[PET-OMat-S (machine-learned potential)] Al3InGa2As6 (space group P1): energy of mixing from In2GaAs3 and Al2GaAs3 in the Imm2 structure = 4.916 meV/atom
[revPBE+D3(BJ)] AlAs3GaIn (space group Cc, No. 9) (remark: doubtful: it includes the strain energy of another functional's geometry): energy of mixing from In2GaAs3 and Al2GaAs3 in the Imm2 structure = 0.848 meV/atom